{"compound": "bare amorphous Al2O3", "system": "one impact of a neutral 15 eV Ar atom, along the surface normal, targeted 0.1 Å off the highest Al atom, path 0.10 Å from Al (0.5 Å below the top) and 1.69 Å from O (at the top), 0 K slab", "method": "PBEsol on r2SCAN geometries", "remark": "not checked against measurements; one trajectory, not a mean; a learned potential made the glass", "net energy change of the relaxed slab plus any departed species at rest, relative to the pristine slab and the free projectile [eV]": 0.36}
{"compound": "Si(100)-(2×1), with one H on each dimer atom, after adding 5.1 HF per nm²", "system": "one impact of a neutral 25 eV Ar atom, incident along the surface normal, on a trajectory passing 1.55 Å from the F atom 0.4 Å above the top and 1.44 Å from the Si atom 0.5 Å below the top, substrate at 0 K", "method": "PBEsol on r2SCAN geometries", "remark": "not checked against measurements; a longer run might end differently; one trajectory, not a mean", "net energy change of the relaxed slab plus any departed species at rest, relative to the pristine slab and the free projectile [eV]": 0.53}